- cubic In2O3, nitrogen–silicon defect pair (NO–SiIn), C1-symmetric defect with net charge +3: HSE06 at r2SCAN's lattice N–O bond length at the defect 1.350 Å, mean separation of the defect's silicon atom from 2 neighbouring oxygen atoms 1.727 Å
- cuprite (Cu2O), vacant oxygen site (VO), charge 0, atom: O with 4 Cu at 1.85 to 1.94 Å, 3.4 Å from the defect: HSE06 ΔSCF on r2SCAN geometries (remark: such values missed their lab check) O 1s BE shift vs. pristine crystal -0.32 eV
- amorphous In-Ga-Zn oxide (In:Ga:Zn = 1:3:6), O atom (bonded to 2 Ga and 1 Zn; 3.07 Å from the defect) at an O vacancy (charge +2; the missing O was bonded to 1 Ga and 3 Zn; nearest metals Zn at 2.2 Å, Ga at 2.5 Å, Zn at 2.6 Å, Zn at 2.7 Å and Zn at 3.4 Å): r2SCAN (remark: such values missed their lab check; a learned potential made the glass) C_Q (e²qQ/h) of ¹⁷O 5.37 MHz, EFG tensor asymmetry 0.75
- tetragonal (P42/nmc) Hf0.5Zr0.5O2 with Si on 6.25% of the cation sites, clamped to the polar phase's (001) plane at -3% biaxial strain, in its own lowest orientation, one quasi-random Hf15Zr15Si2O64 cell: r2SCAN+rVV10 (remark: not checked against measurements; the tetragonal cell is distorted, and is tetragonal only on average) shortest pseudocubic lattice parameter 4.872 Å, intermediate-length cell edge in the pseudocubic setting 5.135 Å, longest edge of the pseudocubic cell 5.265 Å
- single rhodium adatom on suspended monolayer MoS2 (1H polytype) without defects, at the energy maximum along the penetration reaction coordinate: r2SCAN+rVV10 E_def(sheet) 7.18 eV
- excess carbon atom in a-TiSi, averaged over structural models, excluding tunneling: r2SCAN + harmonic transition-state theory (remark: not checked against measurements; for H in metallic glasses such barriers are mostly above the measured ones; a learned potential made the glass; may be off by several orders of magnitude) common logarithm of the diffusion coefficient D (m² s⁻¹) at 25 °C -44.9, common logarithm of the diffusion coefficient D (m² s⁻¹) at 100 °C -37.2, common logarithm of the diffusion coefficient D (m² s⁻¹) at 400 °C -23.5
- acidic Si–O hydrolysis (cluster: Si(OSiH3)2Cl-OSiH3, model for: SiO2, etchant: aq. H3O⁺), plus 3 explicit H2O, etchant conc. 1 M, proceeding associatively: ωB97M-V/SMD//B3LYP-D4 (remark: this method missed its lab check; the change with temperature is unreliable; a lower path may exist; probably too high, as the hydronium must stay beside the bond) ΔG‡(80 °C, largest rise from reactants or any earlier minimum) 127.4 kJ mol⁻¹, log10 of the reaction rate per bond in 1/s from the Eyring equation at 80 °C with 1 M etchant -6.0, ΔG‡(160 °C, largest rise from reactants or any earlier minimum) 143.6 kJ mol⁻¹, log10 of the reaction rate per bond in 1/s from the Eyring equation at 160 °C with 1 M etchant -4.4
- gaseous ZnCl2(CO), name: carbonyldichlorozinc: CCSD(T)//ωB97X-D3(BJ) (remark: not checked against measurements) vertical IE 11.39 eV, AIE 10.71 eV, vertical first electron affinity 0.01 eV, adiabatic electron affinity (EA_a) 1.24 eV, vertical electron detachment energy of the anion 2.17 eV